LaScAl2(110) (P4/mmm, #123), 5.0 Å thick layer | HSE06 | WF 2.94 eV
TiSiGe(010) (Fdd2, #43), 10.8 Å thick layer | PET-OMat-S (machine-learned potential) | surface energy σ 1.51 J m-2